{"compound": "film of Sb2Se3(100) [Pnma] on InP(100) [F-43m], coincidence cell 2", "method": "r2SCAN+rVV10 with HSE06 band edges", "hole barrier from the film into the substrate [eV]": -0.347, "electron barrier from the substrate into the film [eV]": -0.388}
{"compound": "film of NaInS2(10-11) [R-3m] on Bi2O2Se(101) [I4/mmm]", "method": "r2SCAN+rVV10 with HSE06 band edges", "hole barrier from the film into the substrate [eV]": -0.975, "electron barrier from the substrate into the film [eV]": 0.881}